Computed values

compound, space group, functional, result
CaTl2SiSe4, No. 121, DFT-HSE06, cell volume per atom 28.7 A^3/atom
PtNi2Pb, No. 119, MACE-MPA-0 (machine-learned potential), C44 25.13 GPa; Poisson's ratio (Voigt–Reuss–Hill average) 0.407; longitudinal sound velocity vl (polycrystalline) 3.561 km/s; polycrystalline transverse sound velocity 1.408 km/s; Debye temperature ΘD from the average sound velocity 191.9 K